| Crystal | Symmetry | System | Theory | Remark | Result |
|---|---|---|---|---|---|
| NbB2 (niobium diboride) | P6/mmm | vacancy-assisted Zr migration, occupying the Nb lattice site, associated with a missing Nb atom | optB86b-vdW on r2SCAN geometries | not checked against measurements; activation energies built on it missed their lab check | migration barrier within the (001) plane 6.07 eV; upper limit on the migration energy for diffusion in all three dimensions 9.38 eV; maximum saddle-point energy of the dopant-moving jumps, with the lowest dopant–vacancy pair as zero 6.07 eV |
| 4H-SiC | P63mc | Si on C's site next to a vacancy of C, on the quasi-cubic site of C and the quasi-cubic site of C, net spin 0 μB at charge +2 and 1 μB at charge +1 | DD-r2SCAN | such values missed their lab check | emission bandwidth at 0 K for electron capture by a center of charge +2 0.37 eV; spectral width of the emission at T = 0 K (h⁺ capture, initial q = +1) 0.37 eV |
| polar Pca2₁ phase of Hf0.5Zr0.5O2 with 3.12 cat.% Sr and 3.12 cat.% W | - | zero stress, one Hf15Zr15SrWO64 SQS supercell, coherent switching, oxygen moving across the cation planes, Pbcm pathway | GGA-PBEsol | not checked against measurements | transition-state energy for polarization switching, relative to the initial polar state 144.0 meV per formula unit; ΔE between final and initial polarization states, E_final − E_initial, with dopants kept on their original sites 1.9 meV per formula unit; ferroelectric polarization Ps along c, half of the total reversal 2P_s 67.6 μC/cm2 |
| step RuH* + H* → Ru* + H2* on the Al/Ru-terminated RuAl(110) surface | - | - | optB88-vdW//rev-vdW-DF2 | this method puts whole depositions too far uphill | ΔE of reaction with adsorbates at infinite separation 0.16 eV |
| the aqueous oxidation of the Si-H bond of Si(SiH3)(NH2)(OH)-H (a cluster model of silicon with nitrogen) by HO2⁻ | - | 3 further explicit waters, etchant at 1 mol/L, multistep oxidation | LC-ωPBE-D3(BJ)/SMD//B3LYP-D4 | this method missed its lab check; probably overstates the barrier, as another protonated group would leave first; B3LYP-D4 and ωB97M-V disagree, so the saddle may be misplaced | log10 of the Eyring rate constant per bond (s⁻¹) at 25 °C and 1 M etchant -1.1 |
| argutite (germanium dioxide) | - | As incorporated on the Ge sublattice complexed with Si incorporated on the Ge sublattice (As_Ge–Si_Ge), charge -1, C2v symmetry, local vibrational mode: the only one, in a phonon gap | r2SCAN meta-GGA | may lie within the host's longitudinal optical band | fraction of the mode's kinetic energy on an O atom 1.88 Å from the defect's Si (larger fraction of 2 such atoms) 0.14; kinetic energy distribution (KED) fraction for the more weakly contributing of 2 O atoms located 1.88 Å from the defect Si 0.11; mode kinetic energy fraction on the defect Si 0.10; fraction of the mode's kinetic energy on a nearby Ge atom 0.07; fraction of the mode's kinetic energy on an O atom 1.79 Å from the defect's Si (larger fraction of 2 such atoms) 0.04; kinetic energy distribution (KED) fraction for the more weakly contributing of 2 O atoms located 1.79 Å from the defect Si 0.04 |
| MgO | Fm-3m | N on O's site next to Sc on Mg's site, in its lowest form at each charge | DD-r2SCAN | not checked against measurements | relaxation volume in charge state 0 7.1 Å^3; lowest (most negative or least positive) strain derivative of the formation energy among defect orientations, (001) biaxial tension, q = 0 -115 meV/%; (dE_f/dε_∥)_max over orientations, (001) biaxial strain, tension positive, q = 0 -107 meV/%; minimum ∂E_form/∂ε over orientations, uniaxial tension along [110] with lateral relaxation, charge state 0 -54 meV/%; highest slope of formation energy vs. tensile strain among defect orientations, uniaxial stress along [110], charge 0 -50 meV/% |
| the aqueous cleavage of the Si-O bond of Si(OH)3-OSiH3 (a cluster model of SiO2) by acid hydrolysis with H3O⁺ | - | 4 further explicit waters, etchant at 1 mol/L, associative path | ωB97M-V/SMD//B3LYP-D4 | this method missed its lab check; probably too high, as the hydronium must stay beside the bond | electronic energy of the pre-reaction complex with respect to the separated reactants -41.4 kJ mol⁻¹; electronic energy of TS1 (Si–O bond formation) relative to the isolated reactants -5.9 kJ mol⁻¹; electronic energy of the first intermediate (adduct) relative to the separated reactants -11.8 kJ mol⁻¹; Eel(TS2, H transfer) − Eel(separated reactants) 11.9 kJ mol⁻¹; electronic energy of the second intermediate (adduct) relative to the isolated reactants 10.5 kJ mol⁻¹; electronic energy of the third TS with respect to the isolated reactants, Si-O bond cleavage coupled with transfer of 2 H 17.0 kJ mol⁻¹ |
| amorphous indium gallium zinc oxide with an atomic ratio of In:Ga:Zn = 2:3:1 | - | In atom (bonded to 5 O; to 6 O without the defect; 2.52 Å from the defect) at an O vacancy holding one H (charge +1; as H on metal; the missing O was bonded to 1 In and 2 Ga; nearest metals Ga at 1.6 Å, In at 2.5 Å, Ga at 2.8 Å, Ga at 2.8 Å and In at 3.2 Å) | LAK on r2SCAN geometries | such values missed their lab check, which had only other elements; a learned potential made the glass; includes a lasting rearrangement of the glass | C_Q(¹¹⁵In) 332 MHz |
| a-In-Zn-O (cation ratio In:Zn = 1:1) | - | O atom (bonded to 3 In and 1 Zn; 3.13 Å from the defect) at interstitial H (charge -1; as H on metal; nearest metals Zn at 1.7 Å, In at 1.9 Å, Zn at 2.9 Å, Zn at 3.3 Å and Zn at 3.4 Å) | r2SCAN meta-GGA | such values missed their lab check; a learned potential made the glass; usually not the lowest form at this charge; includes a lasting rearrangement of the glass | ¹⁷O quadrupole coupling C_Q (eQV_zz/h) -1.43 MHz; electric field gradient asymmetry parameter 0.81 |
| clean amorphous Al2O3 surface | - | Cl atom (bonded to Si, and to Al of the surface) of intact adsorbed SiH2Cl2, areal coverage of 0.90 per square nanometer | HSE06 ΔSCF on r2SCAN+rVV10 geometries | its lab check passed, but had no case like this; one small patch, and a learned potential made the glass; at best metastable, as a reacted form is lower | EB(Cl 2p3/2) (adsorbate-free surface E_vac = 0, calibrated to one experimental line) 206.82 eV |
| first intermediate in the aqueous cleavage of the Ge-Ge bond of Ge(GeH3)(OH)2-GeH3 (a cluster model of germanium) by OH⁻ | - | 6 further explicit waters, etchant at 1 mol/L, associative path; at this point: adduct | B3LYP-D4/C-PCM | - | r(Ge–Ge_leaving) 2.448 Å |
| InGaZnO4 in a low-density amorphous state at 4.75 g/cm³ | - | H that isn't a hydroxyl's at an O vacancy holding one H (charge 0; with one electron trapped on metals) | r2SCAN meta-GGA | not checked against measurements; a learned potential made the glass; such forms are almost never the stable ones; some sites may ionize in a larger cell; some sites have a separate and much higher structure than the next lower charge's | isotropic ¹H hyperfine coupling, mean over the 6 sites where it's bonded to 1 In and 1 Ga 25 MHz; isotropic ¹H hyperfine coupling, mean over the 5 sites where it's bonded to 1 In and 1 Zn 46 MHz |
| first transition state for Ga–N bond cleavage in GaCl2(H2O)-NH2 (GaN cluster model) by HCl in water | - | 3 further explicit waters, etchant at 1 mol/L, its parts already together, a path on which the metal first binds the new group; at this point: Ga-Cl forms | B3LYP-D4/C-PCM | - | Ga–N distance to the leaving group 2.045 Å; imag. freq. (abs. value) 74 cm-1; incipient Ga–Cl bond length 2.966 Å; ∠(incoming group···central atom–leaving group) 78 ° |
| zincblende indium phosphide | - | Cr incorporated on the In sublattice (Cr_In), charge state 0, 3 unpaired spins | GGA-PBEsol | its small supercell probably lowers the symmetry; rough, as its electronic state depends on the k-points | Cr-P bond length (4 nearest P atoms) 2.34 Å |
| a-Si3N4 with 4.3 NH2/nm² and 4.3 NH/nm² | - | etch step (*N)2SiF2 + HF(g) + H2O(g) → (*N)SiF3 + *NH + H2O(g) (HF breaking the Si-N back bond, with H2O as the proton's relay; once the site has reacted with 1 HF), cleavage of the 1.71 Å bond of the Si initially coordinated by F at 1.59 and 1.60 Å and N at 1.71 and 1.73 Å, cell area 1.16 nm² | r2SCAN+rVV10 | its edge-sharing tetrahedra may be unusually reactive; one patch of a glass that a learned potential made; one site of one small amorphous model; the surface is metastable, as it has a lower form | bond length d_Si–F in the product for the bond formed in the reaction 1.59 Å; bond length d_N–H in the product for the bond formed in the reaction 1.01 Å |
| zincblende SiGe | - | Sb incorporated on the Si sublattice complexed with a Si-site vacancy (Sb_Si–V_Si), atomically ordered alloy, net magnetization 0 μB/cell (q = +1), 1 μB/cell (q = 0) | r2SCAN + one-dimensional multiphonon theory with HSE06 coupling | the same atoms are lower as another defect; the spin is unsure; from an extrapolated curve; such values missed their lab check badly, and real capture can be far faster | hole-capture cross section of the 0 charge state at room temperature, direct multiphonon process 2e-14 cm² |
| wurtzite gallium nitride | - | As incorporated on the N sublattice complexed with B incorporated on the Ga sublattice (As_N–B_Ga), net spin moment: 0 μB for charge +2, 1 μB for charge +1 | r2SCAN meta-GGA | one charge would lose its carrier to a band; such barriers missed their lab check, and real ones can be far lower | height of the crossing point above the initial-state minimum in the configuration coordinate diagram, hole capture at q = +1 0.33 eV |
| α-cristobalite SiO2(101) with 4.9 single Si-OH groups per nm² | - | reaction O-Ni(acac)* + N2H4 → O-Ni(NHNH2)* + Hacac (co-reactant's ligand exchange; following O-H* + Ni(acac)2 → O-Ni(acac)* + Hacac; the grafted Ni is bonded to one O and one OH of the surface), A = 1.63 nm² per surface cell | transition-state theory on r2SCAN+rVV10 | this method missed its lab check on barriers; a spin crossing wasn't calculated; the products lie above the transition state | log10 of the gas-surface reaction rate in s⁻¹ per free site at a reactant gas pressure of 1 Torr and 300 °C 1.5; log10 of the gas-surface reaction rate in s⁻¹ per free site at a reactant gas pressure of 1 Torr and 400 °C 1.4; log k (base 10, s⁻¹) referenced to the adsorbed state, T = 100 °C -1.6; log k (base 10, s⁻¹) referenced to the adsorbed state, T = 200 °C 1.5; log k (base 10, s⁻¹) referenced to the adsorbed state, T = 300 °C 3.6; log k (base 10, s⁻¹) referenced to the adsorbed state, T = 400 °C 5.1 |
| fluorinated (111) surface of bixbyite In2O3 (10.1 F per nm²) | - | etch step *InF3 + *O + HF(g) + HF(g) → *InF3-F + *O-H + HF(g) (HF splitting its H-F bond over InF3 and O, with a second HF as the proton's relay), at a site with one In that starts bonded to O at 2.09, O at 2.17, O at 2.29, F at 2.11, F at 2.16 and F at 2.24 Å, 1.78 nm² cell | rev-vdW-DF2//r2SCAN+rVV10 | not checked against measurements; a higher saddle may lie on the way; a lower path may exist; a surface atom is also pulled from its site; the saddle covers only a later part of the step; the surface has many forms, and lower ones may exist | forward barrier from the adsorbed state 1.09 eV; ΔE‡ measured from the separated reactants -0.22 eV; overall energy barrier (largest increase from any state to a subsequent one, including desorption) 1.16 eV |
| [Fe(C6H6NO6)(H2O)2] in water | - | distorted octahedral, sextet, ligand bound by 1 amine N and 3 carboxyl O; ligand, in any protonation state: nitrilotriacetate | ωB97M-V/SMD//B3LYP-D4 with no outer waters | - | HOMO energy -9.860 eV; orbital energy of the possibly diffuse LUMO -1.233 eV; continuum-model energy of solvation -238.7 kJ mol⁻¹; total dipole moment 13.49 D |
| short-circuited Mo(110)/ZrO2(001)/Mo(110) capacitor with a polar Pca2_1 film | - | 8 cation planes thick, bcc Mo strained to fit the film, abrupt single-domain model, polarization counted from cubic fluorite, with 1/2 O removed for each outermost cation at its top interface, polarized away from the top interface | LDA on r2SCAN+rVV10 geometries | not checked against measurements | through-thickness electric field in the film (positive along P, negative against it) 0.3 MV/cm |
| amorphous indium gallium zinc oxide with an atomic ratio of In:Ga:Zn = 1:4:1 | - | O atom (bonded to 3 Ga; 3.95 Å from the defect) at an O vacancy (charge +2; the missing O was bonded to 2 Ga and 1 Zn; nearest metals Ga at 1.6 Å, Ga at 2.4 Å, Zn at 2.7 Å, Ga at 3.0 Å and Ga at 3.5 Å) | HSE06 on r2SCAN geometries | such values missed their lab check; a learned potential made the glass; includes a lasting rearrangement of the glass | ¹⁷O quadrupole coupling C_Q (eQV_zz/h) 6.09 MHz |
| HCHO* → HCO* + H* on Rh(111) with 2.5 Me-amd per nm² | - | 1.57 nm² cell, Me-amd: N,N'-dimethylacetamidinate | optB88-vdW//rev-vdW-DF2 | the same calculation in rev-vdW-DF2 missed its lab check on clean surfaces' barriers; any barrier to entering the layer is left out | apparent activation energy relative to the gas-phase reactant -1.04 eV |
| wurtzite aluminum nitride | - | Mo incorporated on the Al sublattice (Mo_Al), net spin moment: 2 μB for charge +1, 1 μB for charge 0 | HISS | the spin is unsure | mass-weighted atomic displacement between the relaxed +1 and 0 charge states 1.74 amu^½ Å; peak atomic displacement for the +1/0 charge-state pair 0.15 Å |
| amorphous In-Ga-Zn oxide (In:Ga:Zn = 10:1:1) | - | O atom (bonded to 3 In and 1 Zn; 2.80 Å from the defect) at an O vacancy (charge 0; the missing O was bonded to 4 In; nearest metals In at 1.5 Å, In at 1.9 Å, In at 2.4 Å, In at 2.6 Å and In at 3.7 Å) | r2SCAN meta-GGA | not checked against measurements; a learned potential made the glass; includes a lasting rearrangement of the glass; with the core hole its sign may differ | initial-state O 1s core-level binding energy shift relative to the O average in the defect-free film 0.50 eV; initial-state O 1s core-level shift (CLS) from the same atom's binding energy in the pristine structure 0.41 eV |
| monoclinic ZrO2 | P21/c | vanadium (V, which isn't a vacancy) on Zr's site, charge -1, spin 1, about C1 symmetry, nucleus: V with 7 O at 2.02 to 2.33 Å, part of the defect and with the most spin | PBEsol on HSE06 geometries | transition-metal guests' couplings missed their lab check; the orbital term is left out, and may be large | A_iso(⁵¹V) -122 MHz; dipolar ⁵¹V hyperfine coupling T (A∥ = a_iso + 2T) 22.9 MHz |
| Al(iPr-amd)Cl adsorbed on Al-terminated Ni2Al3(10-11) | - | iPr-amd: N,N'-diisopropylacetamidinate | r2SCAN+rVV10//rev-vdW-DF2 | the same calculation in rev-vdW-DF2 missed its lab check | E_form (ref. Al(s), CH4(g), NH3(g), HCl(g), H2(g)) 3.23 eV |
| beta-Ga2O3 | C2/m | Cr on Ga's site, octahedral Ga site, charge +1, 2 unpaired electrons, no free-carrier scattering, averaged over directions | r2SCAN + T-matrix and Boltzmann transport | this method missed its lab check on dopants that give free carriers; the defect's scattering is probably a little low; leaves out scattering by the defect's spin or reorientation; the change in the bonds probably reaches beyond the atoms calculated | defect concentration at which κ_latt(300 K) is 10% below its defect-free value 9.7e+19 per cm³ |
| cubic boron arsenide | - | Pb incorporated on the B sublattice (Pb_B), μi = μi(pure element) for every species | HSE06 hybrid DFT | not checked against measurements | defect formation energy at mid-gap 4.89 eV; thermodynamically stable charge state at EF = E_VBM + Eg/2 1 e; formation energy at the VBM for charge state +1 3.98 eV; formation energy at the VBM for charge state 0 5.63 eV |
| CH3CH(CH3)OH* → CH3C(CH3)OH* + H* on Mo(110) precovered with 10.7 F/nm² | - | in-plane cell area 1.12 nm² | rev-vdW-DF2 | the layer has a lower arrangement that the search missed; the barrier may be too high, as the path starts above the reactants' lowest state; the barrier may be too low, as DFT didn't follow the whole path | C-H bond length in the transition state (breaking bond) 1.84 Å; imaginary frequency of the transition state (magnitude, rigid slab) 390 cm-1; q_Bader(ads) at the TS 0.22 e; zero-point energy correction to the forward activation energy -0.20 eV |
| rhombohedral barium titanate | - | Cu incorporated on the Ti sublattice (Cu_Ti) | DD-RSH-CAM | less sure for a partly filled d or f shell; this method missed its lab check | (2-/3-) defect level below the bottom of the conduction band 0.70 eV |